DFT results

[r²SCAN] ZrC(111) slab (Fm-3m), C atom 0.02 Å beneath the outermost atom, 16.3 Å stepped slab, in-plane cell a = 6.66 Å, b = 6.66 Å, angle 60° (remark: may depend on the slab's thickness; r2SCAN probably overstates the clean faces' magnetism; the clean faces are a reconstruction, which may need heat to form): partial charge from Bader analysis = -1.00 e
[r²SCAN] cubic AlSb, C incorporated on the Al sublattice, charge state -1: off-center displacement of C = 0.00 Å
[harmonic transition-state theory on RPBE//rev-vdW-DF2] CH₃OH* → CH₃* + OH* on CH₂CHCH₂-precovered Mo(321) (2.7 CH₂CHCH₂/nm²), simulation cell of 1.11 nm² in the surface plane (remark: a structure isn't fully relaxed; the reactant is unbound in this method, so this means little): log10 of the forward rate coefficient in s⁻¹ at 200 °C = 7.3, log10 of the forward rate coefficient in s⁻¹ at 300 °C = 8.6, log10 of the forward rate coefficient in s⁻¹ at 400 °C = 9.6
[ωB97M-V/SMD//B3LYP-D4] the aqueous cleavage of the Ga-N bond of GaF2(H2O)-NHGa(OH)2(H2O) (a cluster model of GaN) by HCl, 3 further explicit waters, etchant at 1 mol/L, its parts already together, a path on which the metal first binds the new group (remark: this method missed its lab check; the change with temperature is unreliable; the metal has fewer neighbors than in many solids, so may react far more easily than its film; the metal may hold too few waters; ωB97M-V's barriers on metals are below measured ones; forms with a further bridge, which can be much lower, were left out): ΔG‡ at 80 °C (maximum rise in G from the reactants or any prior minimum) = 58.3 kJ/mol, log10(k_Eyring/s⁻¹) per bond at 80 °C with 1 mol/L pre-associated etchant = 4.2
[r2SCAN+rVV10] clean GaP(110), reaction In(CH3)3(g) → In(CH3)2* + CH3* (dissociative adsorption; In(CH3)2 goes to the P atom and CH3 to the Ga atom) at two bonded surface atoms (bare Ga and bare P), 1.25 nm² cell: zero-point correction to the energy of reaction, from isolated reactants to the product = 0.06 eV
[harmonic transition-state theory on RPBE//rev-vdW-DF2] the reaction Al(CH3CH(CH2)CH3)2(Cp)* → Al(CH3CH(CH2)CH3)2* + (Cp)* on Al/Cu-terminated η2-CuAl(001) (axes b < c < a): log10 of the site-normalized backward rate constant in s⁻¹ at unit coverages, 300 °C = 5.8, log10 of the fraction of gas-phase collisions with the surface that lead to reaction at 300 °C = -11.5
[DD-r2SCAN + one-dimensional multiphonon theory with HSE06 coupling] diamond-cubic Ge, complex formed by a substitutional S atom and the F interstitial, spin magnetic moments of 1 and 0 μB in charge states 0 and -1, respectively (remark: one charge is never the lowest (negative U); it has rearranged away from the named sites; one vibration describes it poorly; such values missed their lab check badly, and real capture can be far faster): direct multiphonon-emission cross section for conduction-band electron capture at 300 K, q = 0 = 7.6e-16 cm²
[rev-vdW-DF2] wurtzite ZnO, clean (10-10) surface, ordered monolayer of the thiol C12H10S (R-SH → RS* + H*, R = biphenyl-4-yl, H* on a surface anion), 3.98 molecules/nm², 2 per cell (remark: this kind of calculation missed its lab check; such changes were mostly too negative): ΔWF upon coating (vacuum-level offset, band bending not included) = -0.53 eV
[RPBE//rev-vdW-DF2] MoO2Cl2 adsorbed on Si-terminated Mo3Si(110) precovered with 3.7 N(CH3)2 per nm², 1.35 nm² cell (remark: the same calculation in rev-vdW-DF2 missed its lab check on clean surfaces; the layer rearranges into a higher form than its reference, and a lower one may exist; the search may have missed a lower arrangement of the layer): adsorption energy E_ads (negative = bound) = 0.53 eV
[ωB97X-D3(BJ)] the transition state of the gas-phase protolysis MoBr4 + (CH3)3CNH2 → Mo((CH3)3CNH)Br3 + HBr, triplet path: length of the forming H–Br bond = 1.55 Å, Mayer bond index for the forming H-Br bond = 0.74
[rev-vdW-DF2//r2SCAN+rVV10] HfF₄(-111) facet, reaction Hf* + 4 F* + 3 SiH4(g) → Hf vacancy + HfH3F(g) + 3 SiH3F(g) at a top Hf atom (originally bonded to 6 F), lateral cell area of 1.78 nm² (remark: r2SCAN+rVV10 missed its lab check on which materials etch): net reaction energy per atom removed = 5.87 eV
[harmonic transition-state theory on RPBE//rev-vdW-DF2] dissociation of Al(CH₃CH(CH₂)CH₃)3F* into Al(CH₃CH(CH₂)CH₃)2F* and CH₃CH(CH₂)CH₃* on Al/Ru-terminated RuAl(110): log10 of the forward rate coefficient in s⁻¹ at 200 °C = 9.8, log10 of the forward rate coefficient in s⁻¹ at 300 °C = 10.5, log10 of the forward rate coefficient in s⁻¹ at 400 °C = 11.0, log10 of the site-normalized backward rate constant in s⁻¹ at unit coverages, 300 °C = 0.8
[LAK on r2SCAN geometries] amorphous Ga2O3, O atom (bonded to 3 Ga; 2.86 Å from the defect) at an O vacancy holding one H (charge -1; as H on metal; the missing O was bonded to 3 Ga; nearest metals Ga at 1.4 Å, Ga at 1.5 Å, Ga at 2.6 Å, Ga at 2.8 Å and Ga at 3.4 Å) (remark: such values missed their lab check; a learned potential made the glass; the structure isn't a minimum in HSE06; metals trap two of the electrons): ¹⁷O quadrupole coupling constant (C_Q) = 3.97 MHz
[r²SCAN] a-InZnO (In:Zn = 1:1), O atom (bonded to 4 In; to 3 In without the defect; 3.44 Å from the defect) at interstitial H (charge -1; as a hydroxyl; nearest metals Zn at 2.5 Å, In at 2.6 Å, In at 2.8 Å, Zn at 2.8 Å and In at 3.5 Å) (remark: not checked against measurements; a learned potential made the glass; it may ionize in a larger cell; metals trap two of the electrons, and in HSE06 such forms are almost never as stable as charge +1; includes a lasting rearrangement of the glass; without the cell's charged background, about 0.2 eV higher per unit of positive charge; with the core hole its sign may differ): initial-state chemical shift of the O 1s binding energy from its mean in the defect-free film = 0.19 eV, O 1s BE shift (initial state only, same atom, defective minus pristine) = -0.01 eV
[r²SCAN] amorphous In-Ga-Zn-O (In:Ga:Zn = 1:4:1), In atom (bonded to 5 O and 1 H; to 6 O without the defect; 2.15 Å from the defect) at an O vacancy holding two H (charge 0; as two H on metals; the missing O was bonded to 3 Ga; nearest metals Ga at 2.1 Å, Ga at 2.3 Å, Ga at 2.9 Å, Zn at 3.0 Å and Ga at 3.2 Å) (remark: such values missed their lab check, which had only other elements; a learned potential made the glass; includes a lasting rearrangement of the glass): ¹¹⁵In nuclear quadrupole coupling constant (C_Q) = -182 MHz, EFG asymmetry parameter η = 0.80
[HSE06 on r2SCAN geometries] clean Si(100)-p(2×2) buckled-dimer surface after addition of 1.7 HCl per nm², recoil ejection of H from the surface, T = 0 K, cell area A = 1.18 nm², outward recoil ⊥ surface, H bound to 1 surface Si, height −0.51 Å relative to the topmost atom (remark: the same calculation in r2SCAN missed its lab check on differences between elements' cohesive energies): rigid dissociation energy for loss of neutral H (no atoms relaxed) = 3.49 eV
[HSE] m-ZrO₂, Tc incorporated on the Zr sublattice, spin magnetic moments of 2 and 3 μB in charge states +1 and 0, respectively (remark: such energies were too low in their lab check): vertical photoluminescence energy for electron capture at charge +1 = 1.77 eV, vertical excitation energy from the defect level to the CBM, initial charge state 0 = 4.64 eV
[PBEsol on HSE06 geometries] zircon-type HfSiO₄, complex formed by F incorporated on the O sublattice and P incorporated on the Si sublattice, charge -1, spin 1/2, about C1 symmetry, nucleus: Hf with 8 O at 2.04 to 2.29 Å, 3.46 Å from the atom with the most spin (remark: this charge is never the stable one; the isotropic part lacks core polarization): ¹⁷⁷Hf isotropic hyperfine parameter a_iso = -4.04 MHz, axial part (A∥ − A_iso)/2 of the ¹⁷⁷Hf hyperfine tensor = -0.29 MHz
[PBEsol on HSE06 geometries] amorphous HfO2 on amorphous InGaZnO4, O vacancy (charge +2; 1.9 Å into the amorphous HfO2 from the interface; nearest its centre are O at 0.5 Å, Hf at 1.8 Å and Hf at 2.0 Å) in a stack (remark: atoms' shifts narrowly missed their lab check; one small model of the interface; includes a wider rearrangement of the stack; atoms move off their sites; the defect has rebonded away from its first site): defect-induced initial-state O 1s binding-energy shift for one atom 2.9 Å from the defect center (3rd highest value among 3 site types at that distance) = 0.15 eV, defect-induced ΔEB(O 1s) (initial state, one atom 2.9 Å from the defect center, 2nd highest of 3 distinct values there) = 0.23 eV, initial-state O 1s binding-energy shift caused by the defect (mean over 2 atoms 2.9 Å from the defect's centre, the highest in value of 3 sorts there) = 0.32 eV, initial-state O 1s BE with the defect minus that without it, for one atom 3.1 Å from the defect center = 0.14 eV, initial-state In 3d BE with the defect minus that without it, for one atom 3.2 Å from the defect center = 0.09 eV, initial-state O 1s BE with the defect minus that without it, for one atom 3.3 Å from the defect center = 0.36 eV
[rev-vdW-DF2 on r2SCAN+rVV10 geometries] non-crystalline Zn₂SiO₄, reaction Si-O + NH3 → Si-NH2 + H-O of one molecule with one Si-O bond, typical-bond average, N = 3 (remark: barely checked against measurements; a learned potential made the glass; probably about 0.2 eV too low, to judge by coupled cluster on molecules; the search is unsure in glasses with a metal; at some sites the attacked bond doesn't fully break; at some sites a higher saddle may lie on the way): relative TS energy ΔETS (w.r.t. the gas-phase reactant and guest-free glass) = 2.05 eV
[ωB97M-V//r2SCAN+rVV10] α-cristobalite SiO2(101) with 4.9 single silanols per nm², reaction O-Ni(acac)* + N2H4 → O-Ni(NHNH2)* + Hacac (co-reactant's ligand exchange; following O-H* + Ni(acac)2 → O-Ni(acac)* + Hacac; the grafted Ni is bonded to one O and one OH of the surface), 1.63 nm² cell (remark: not checked against measurements): pre-reaction adsorption energy, negative when bound = -0.99 eV, reaction energy after desorption of the gaseous product, relative to the separated reactants = 1.70 eV, E_rxn at the most stable site found (separated products vs. separated reactants) = 1.32 eV, ΔE_rxn from the separated reactants to the adsorbed products, prior to desorption = 0.33 eV, energy cost of desorbing the gaseous product from the surface = 1.37 eV
[r2SCAN with HSE06 band edges + a polaron self-interaction correction] cubic Sc₂O₃, Sr incorporated on the Sc sublattice, Wyckoff 8a site with 6 O neighbours, mean distance 2.12 Å, under the most favourable growth conditions, Δμ_Sr = -5.11 eV and Δμ_Sc = -8.01 eV relative to the elemental phases (remark: a lower state may be missing; not checked against measurements): ΔEf(q = 0) with the Fermi energy at the VBM = 2.62 eV
[r2SCAN ΔSCF on r2SCAN+rVV10 geometries] clean β-Si₃N₄(0001) surface, C atom (in C8H12Pt; bonded to H and 2 C, and to N of the surface) of reacted Pt(MeCp)Me3 (split into C9H15Pt (on N and Si) and H (on N)), adsorbate coverage of 0.67 per nm² (remark: its lab check passed, but had no case like this; the surface is metastable, as it has a lower form; other products may be lower): C 1s BE (vs. E_vac of the adsorbate-free surface, one-point calibration to experiment) = 291.59 eV
[ωB97M(2) with measured sublimation enthalpies] reaction WOF₄(g) + 3 HCOOH(g) → W(cr) + 3 CO₂(g) + H₂O(g) + 4 HF(g) (remark: the same calculation in ωB97M-V missed its lab check): enthalpy change of the reaction at 298 K = 1.42 eV